{"formula": "C", "sg": "Fd-3m", "case": "interstitial F, charge -1", "xc": "HSE06", "remark": "from a small supercell, whose images affect the defect strongly; rough, as an atom is too loosely held to be harmonic", "spring constant for stretching between fluorine and the closest carbon atom [eV/Å²]": 40.1, "bond-stretching force constant between fluorine and its 2nd closest carbon atom [eV/Å²]": 11.4, "F–C stretching force constant for the 3rd nearest C atom [eV/Å²]": 13.1, "k_stretch(F–C) for the 4th–5th nearest C [eV/Å²]": 14.0}